According to SevenNet-0 (machine-learned potential), Cs2BaCd2Te4 (C2/m) has a shear modulus (Hill average) of 5.41 GPa, a Young's modulus (Hill average) of 14.40 GPa, a Poisson's ratio (Hill average) of 0.331, a longitudinal speed of sound in a polycrystal of 2.118 km/s, a transverse speed of sound in a polycrystal of 1.066 km/s and an elastic Debye temperature of 100.7 K.

At the DFT (r2SCAN) level, TaCoNiGa (F-43m) (remark: doubtful: a missing or small moment may come from starting with too little spin, or none) shows an energy of formation of -0.27 eV per atom.

According to rigid-ion Morse (force field), BaSr2Ti3O9 (P4/mmm) has a volume of 12.3 Å³ per atom.

At the DFT (r2SCAN) level, Ru2CuAl3 (P4/mmm) shows an energy of formation of -0.64 eV per atom.

At the DFT (LDA) level, an atomically thin sheet of Hf3TiTe8 shows a density of states within about 0.2 eV of the Fermi level of 0.320 states/eV per atom.

According to DFT (r2SCAN), WMo2Pt (Amm2) has a volume of 15.5 Å³ per atom.

At the rVV10 level, TiSHBr (R3m) (on the lattice of TiSHCl) shows a median energy of the optical transitions of 3.763 eV and a hole mass (harmonic mean over directions) of 2.343 m_e.

According to HSEsol, CuAu-type NbIr (ε_[001] = -1%, uniaxial) has a density of states within about 0.2 eV of the Fermi level of 0.606 states/eV per atom and a mean Fermi velocity of 8.373 10⁵ m/s.

At the DFT (r2SCAN) level, CaLaAuCu (F-43m) shows a volume of 24.2 Å³ per atom.

At the hybrid DFT (HSE06) level, SiC (P3m1) (under +0.75% shear between [11-20] and [0001]) shows a mean distance to the nearest neighbour of 1.878 Å, a shortest distance from C to its first shell of neighbours of 1.878 Å and a longest distance from C to its first shell of neighbours of 1.889 Å.

At the DFT (r2SCAN) level, SrCu3Ge4O12 (Im-3) ((001) biaxial strain, ε = -1%) shows a largest spin moment on one atom of 0.664 μB, an energy relative to the unstrained cell of 3.115 meV/atom and a mean in-plane stress, positive in tension of -4.868 GPa.

At the DFT (r2SCAN) level, ZrVNi2Si4 (P4mm) shows a net moment of 0.17 μB per atom.

At the hybrid DFT (HSE06) level, VC (P-6m2) shows a computed band gap of 0.00 eV. Experiment gives VC (NaCl type, Fm-3m) a band gap of 0 eV (a metal, no gap).

According to PET-MAD-S 1.6 (machine-learned potential), CoNb6 (I4/mmm) has a volume of 16.9 Å³ per atom.

At the r²SCAN+D3(BJ) level, W2Re2S5Te3 (P3m1) ((0001) biaxial strain, ε = +1%) shows a strain normal to the (0001) plane of -0.541 %.

According to GFN1-xTB (tight binding), Pb5Sn2Te7 (Immm) (Immm-type order, 48% pairs of dissimilar atoms) has a volume of 28.6 Å³ per atom.

At the MACE-MPA-0 (machine-learned potential) level, MnTaNb (P3m1) (on the lattice of TiTaNb) shows a bulk modulus of 49 GPa.

According to DFT (PBEsol), CsCl-type TiAu (remark: doubtful) has a density of states within about 0.2 eV of the Fermi level of 1.344 states/eV per atom.

At the HSE12s+SOC level, Ba10N4SeS3 (P1) shows a mean electron mass of 0.39 electron masses.

According to DFT (r2SCAN), Hf3Mn2Pd (P4/mmm) has a volume of 16.3 Å³ per atom.

According to hybrid DFT (HSE06), wurtzite-kesterite Ag2ZnSiS4 (under an applied pressure of 3 GPa) has a lattice constant a of 6.366 Å, a lattice constant b of 6.490 Å, a lattice constant c of 10.05 Å, a density of 4.492 g/cm³, a mean distance to the nearest neighbour of 2.236 Å and a shortest distance from Zn to its first shell of neighbours of 2.309 Å. In the lab, Ag2ZnSiS4 (monoclinic, Pc) at ambient pressure shows a density of 4.366 g/cm³ (calculated from X-ray cell).

According to PET-OMAD-S (machine-learned potential), Sr4Zn (I4/mmm) ((100) biaxial strain, ε = +1.2%) has a volume of 42.7 Å³ per atom.

According to DFT (LDA), ZrTi3Bi2P2 (P3m1) has a lowest optical phonon at the zone centre (negative if imaginary) of 73.20 cm⁻¹.

At the N12 level, CmPt2 (Fd-3m) shows a volume of 18.8 Å³ per atom.